Formula  Space group  Theory  Magnetic moment per atom [μB per atom]
Tl2CaSe2  R-3m  r²SCAN+rVV10  0.00
CrTiVO6  P4_2nm  r²SCAN+U  0.33